Simulation summary

Q: What does optB88-vdW//rev-vdW-DF2 give for bond cleavage in Ta(NH₃)* yielding Ta(NH₂)* + H* on ε-TaN(101̄1) terminated by N atoms (remark: the same calculation in rev-vdW-DF2 missed its lab check; the barrier may be too low, as DFT didn't follow the whole path)?
A: The energy barrier for the surface reaction from the adsorbed initial state is 0.35 eV.

Task: estimate the rev-vdW-DF2 result for adsorbed CH₃CH(CH₃)NC(CH₃)NC(CH₂)CH₃ on Cu(111).
Answer: net atoms-in-molecules (AIM) charge of the adsorbate -0.46 e, adsorption-induced work function change at a coverage of one adsorbate per 1.41 nm² -1.18 eV and top harmonic vibrational frequency of the adsorbed species 3105 cm-1

Q: What does PBE0-D3(BJ)//ωB97X-D3(BJ) give for the reaction Mg(NCO)₂(g) + e⁻ → Mg(NCO)(g) + NCO⁺(g) + 2e⁻ (remark: not checked against measurements)?
A: The thermochemical threshold E_th(0 K) is 16.31 eV.

Task: estimate the ωB97M-V//ωB97X-D3(BJ) result for the gas-phase dissociative electron attachment e⁻ + SnH2(NMe2) → SnH(NMe2) + H⁻ (remark: not checked against measurements).
Answer: thermochemical threshold E_th(0 K) 0.73 eV

Q: What does transition-state theory on optB88-vdW//r2SCAN+rVV10 give for the reaction Ru(EtCp)(dmpd) → C14H19Ru* + H* (by C-H scission; Ru(EtCp)(dmpd) = (2,4-dimethylpentadienyl)(ethylcyclopentadienyl)ruthenium) at a full inhibitor layer of 3-hexyne (bound by hexyne → C6H9* + ½ H2; 3.2 per nm²) on bare Ru(0001) slab (supercell area 1.57 nm², p_gas = 10 Pa) (remark: not checked against measurements; a product has no bond to the surface, and might desorb; with estimated vibrations)?
A: The log10 of the reverse rate constant in s⁻¹ at 250 °C is 3.0.

Task: estimate the r2SCAN+rVV10 result for a substrate-free SnO₂ film (tetragonal rutile, P42/mnm) with (100) orientation and 2 layers of cations (uncovered surfaces) (remark: not checked against measurements; the k-mesh can miss a band edge).
Answer: average ionization potential of the two surfaces 8.37 eV, E_ea averaged over the two sides 6.03 eV and theoretical energy gap (counting any surface states) 2.34 eV

Task: estimate the r2SCAN+rVV10//rev-vdW-DF2 result for dissociation of adsorbed AlH₃Br into AlH₃* and Br* on Al-terminated Al₃Ta(110) (remark: this method puts whole depositions too far uphill).
Answer: reaction energy relative to isolated adsorbed species, without coadsorbate interactions -0.05 eV

Q: What does HISS give for a Si dangling bond (backed by three Si, a model of the Pb1 centre) with added Cl near the interface of SiO₂/Si(001) interface (Si side of interface 2, d = 0.7 Å) (remark: one site in one model; the site was built around H, so may be tight; a lower structure may be missing; not checked against measurements)?
A: The passivation energy relative to Cl₂ molecules (negative if exothermic) with the Fermi level at Si midgap is -2.47 eV and the energy of passivation by HCl with elimination of 1/2 H₂ (E_F midway between the Si VBM and CBM, negative if exothermic) is -1.45 eV.

Q: What does LAK on r2SCAN geometries give for an O atom (bonded to 2 In, 1 Ga and 1 Zn; 1.93 Å from the defect) at interstitial H (charge -1; as a hydroxyl; nearest metals Zn at 2.3 Å, In at 2.6 Å, In at 2.7 Å, In at 2.8 Å and Ga at 2.9 Å) in low-density a-InGaZnO₄ (ρ = 4.75 g/cm³) (remark: such values missed their lab check; a learned potential made the glass; metals trap two of the electrons, and in HSE06 such forms are almost never as stable as charge +1; includes a lasting rearrangement of the glass)?
A: The nuclear quadrupole coupling constant C_Q of ¹⁷O is 2.41 MHz.

Q: What does rev-vdW-DF2 give for Rh(cyclo[CH2CHCHCHCHCH])(EtCp) adsorbed on Rh(111)?
A: The shortest adsorbate-surface Rh-Rh bond length is 2.46 Å, the nearest surface Rh distance from adsorbate C is 2.14 Å, the length of the longest C-C bond within the adsorbed species is 1.52 Å, the longest intra-adsorbate Rh-C bond length is 2.41 Å, the d(Rh–H) in the adsorbate is 1.95 Å and the d(C–H) in the adsorbate is 1.15 Å.

Q: What does r2SCAN+rVV10 give for the reaction O-H* + MoF6 → O-MoF5* + HF at a full inhibitor layer of acetic acid (bound by AcOH + OH* → C2H3O2* + H2O; 3.4 per nm²), less one molecule per cell, on amorphous SiO2 with 4.1 OH per nm² (1.45 nm² cell) (remark: one patch of a glass that a learned potential made; the slab has a lower form)?
A: The length of the reacting H–F bond in the transition-state structure is 1.07 Å, the length of the reacting Mo–O bond in the transition-state structure is 2.04 Å, the length of the reacting O–H bond in the transition-state structure is 1.30 Å and the length of the reacting Mo–F bond in the transition-state structure is 2.16 Å.

Q: What does r2SCAN on r2SCAN+rVV10 geometries give for a surface F atom (bonded to 3 Al; 2.3 Å below the surface's top heavy atom; one of 7 alike) of fluorinated α-Al2O3(0001), with 5.1 terminal F and 5.1 bridging F per nm²?
A: The Bader effective charge of fluorine in the ground state is -0.91 e and the q_Bader(F) with the core hole (hole charge included) is -0.10 e.

Q: What does r2SCAN give for an O atom (bonded to 3 In and 1 Zn; 3.40 Å from the defect) at an O vacancy holding two H (charge +2; as one H on metal and a hydroxyl; the missing O was bonded to 4 In; nearest metals In at 1.9 Å, In at 2.2 Å, In at 2.3 Å, In at 2.3 Å and Zn at 3.5 Å) in indium zinc oxide (amorphous, 1 In per 1 Zn) (remark: such values missed their lab check; a learned potential made the glass)?
A: The nuclear quadrupole coupling constant C_Q of ¹⁷O is -3.51 MHz and the quadrupolar asymmetry is 0.54.

Q: What does RPBE//rev-vdW-DF2 give for the decomposition of chemisorbed or physisorbed CH₂C(O)CHCCH to surface-bound CH₂CCHCCH and O on Al/Ir-terminated IrAl(110)?
A: The energy barrier for the surface reaction from the adsorbed initial state is 1.47 eV.

Q: What does transition-state theory on rev-vdW-DF2//r2SCAN+rVV10 (no better than guessing on published processes) give for the initial uptake of tricarbonyl(trimethylenemethane)ruthenium after the inhibitor trimethoxy(propyl)silane (100 Pa; a layer with a one-molecule gap in each cell wherever it stays) on pair of bare Ru(0001) and, as its reference, amorphous TiO₂ with 4.1 OH/nm² (p_precursor = 10 Pa) (remark: this method missed its lab check on sticking probabilities; first steps on ideal surfaces, not a film's selectivity; one patch of a glass that a learned potential made; the limits are for a further step that takes 1 s or no time; this approach missed its lab check on selectivity; uptake on Ru(0001) may be too high)?
A: The lower limit of the common logarithm of the Ru(0001)-to-TiO₂ uptake-rate ratio at 250 °C is 11.0 and the upper limit of the log10 uptake-rate ratio Ru(0001)/TiO₂ at 250 °C is 13.5.

Task: estimate the PBE0-D3(BJ) result for gaseous BMe2(SiMe3).
Answer: magnitude of the dipole moment 0.38 D, highest occupied molecular orbital (HOMO) energy -6.87 eV, theoretical E_gap (HOMO-LUMO) 5.89 eV, zero-point vibrational energy (ZPVE) 491.8 kJ mol⁻¹, S° at T = 298 K 458 J/(mol K) and harmonic wavenumber of the most intense infrared absorption 871 cm-1